[r²SCAN] ordered Sn0.125Si0.875C in Pm, no. 6, neutral Vac_Si center (site 4 of 7), supercell of 32 atoms: mean outward shift of the defect site's first shell of neighbours = 0.254 Å, largest shift of a host atom = 0.374 Å
[GGA-PBE] ordered Mg0.2Zn0.8O in R3m, no. 160, neutral Vac_O center (site 2 of 5), supercell of 30 atoms: mean outward shift of the defect site's first shell of neighbours = -0.184 Å, largest shift of a host atom = 0.245 Å
[r²SCAN] CuPt-ordered GaP0.5As0.5, neutral Vac_P center, supercell of 28 atoms: mean outward shift of the defect site's first shell of neighbours = -0.175 Å, largest shift of a host atom = 0.633 Å
[GGA-PBE] AlGaIn2Sb4 in P3m1, no. 156, neutral Vac_In center (site 2 of 2), supercell of 32 atoms: mean outward shift of the defect site's first shell of neighbours = -0.396 Å, largest shift of a host atom = 0.436 Å